DFT results

[PET-MAD-S 1.6 (machine-learned potential)] TaTe4 in P4/mcc, -3.6% biaxial strain in the (001) plane: lowest Γ-point phonon frequency excluding acoustic modes (imaginary reported as negative) = 51.75 cm⁻¹
[SevenNet-0+D3(BJ) (machine-learned potential)] BC2N in Pmm2, -1.5% biaxial strain in the (100) plane: lowest Γ-point phonon frequency excluding acoustic modes (imaginary reported as negative) = 643.7 cm⁻¹
[MACE-MPA-0 (machine-learned potential)] AsB5N2P2 in Cm: lowest Γ-point phonon frequency excluding acoustic modes (imaginary reported as negative) = 155.8 cm⁻¹
[PET-OMAD-S (machine-learned potential)] B2N5Sc3 in I4/mmm: lowest Γ-point phonon frequency excluding acoustic modes (imaginary reported as negative) = -671.8 cm⁻¹
[GGA-PBE] fluorite-type CoSi2 in Fm-3m: lowest Γ-point phonon frequency excluding acoustic modes (imaginary reported as negative) = 329.5 cm⁻¹
[rev-vdW-DF2] Cd2PI in P3m1, -0.8% biaxial strain in the (0001) plane: lowest Γ-point phonon frequency excluding acoustic modes (imaginary reported as negative) = 29.15 cm⁻¹
[PBE+D3(BJ)] 3R-S2W in R3m, at 0.5 GPa: lowest Γ-point phonon frequency excluding acoustic modes (imaginary reported as negative) = 297.5 cm⁻¹
[GGA-PBE] Li2NbO6Ta in R-3: lowest Γ-point phonon frequency excluding acoustic modes (imaginary reported as negative) = -113.8 cm⁻¹